DFT results

DFT (PBE) gives TaTiCrC in #164 (remark: doubtful: it includes the strain energy of another functional's geometry) a formation energy from the elements of -0.12 eV atom⁻¹.
HSE06@PBE predicts that KAgI₂ in #164 has a theoretical minimum direct band gap of 3.435 eV.
PET-OMat-S+D3(BJ) (machine-learned potential) predicts that Sr2GaVO6 in Fm-3m has a volume per atom of 11.6 A^3/atom.
DFT (PBEsol) predicts that Na₂TaNbO₆ in #148 (remark: doubtful: two programs disagree under PBEsol) has a hole conductivity effective mass (directional harmonic mean) of 3.473 m_0.
rVV10 gives CuAl in #187 a density of states N(E) averaged over approximately E_F ± 0.2 eV of 0.249 states/eV per atom and a mean Fermi velocity ⟨v_F⟩ of 8.595 10⁵ m/s.
DFT (PBEsol) predicts that K2NiF4-type Sr₂TiO₄ ((100)-plane biaxial strain: +1.5%, cell clamped out of plane) has a strain energy per atom of 6.043 meV/atom and an average in-plane stress (tensile positive) of 4.619 GPa.
r2SCAN meta-GGA predicts that SrZnVO₄ in #107 (remark: doubtful: it includes the strain energy of another functional's geometry) has a formation energy from the elements of -2.29 eV atom⁻¹.
DFT-LDA predicts that VPtSe4 in P2/m has a magnetic moment of 0.20 Bohr magnetons per atom.
DFT (PBE) gives a 2D slab of SnGeSe₂ (ε = +2% along the shortest lattice translation, zero transverse strain) (remark: without LO-TO splitting) a highest phonon wavenumber at q = 0 (without LO–TO splitting) of 221 cm-1.
DFT (PBE) gives SnGe₂Si₃N₈ in #6 a shortest Sn nearest-neighbour distance of 1.976 Å and a largest Sn–ligand distance in the first coordination shell of 2.026 Å.
Stillinger-Weber (force field) gives CdHgZn₂S₄ in #156 (ordered P3m1 structure with 10% unlike-atom pairs) an energy measured from that of the P3m1 ordering with an unlike-pair fraction of 20% of 0.239 meV/atom.
RPBE predicts that La2Rh2In in P4/mbm has a volume per atom of 24.4 A^3/atom.